Calculations on adsorbed NiCl₂ on Al-terminated NiAl(100) with rev-vdW-DF2 yield a shortest bond from adsorbate Ni to surface Al of 2.37 Å, a shortest bond from adsorbate Ni to surface Ni of 2.74 Å, a shortest bond from adsorbate Cl to surface Al of 2.27 Å and a Ni-Cl bond length within the adsorbate of 2.36 Å.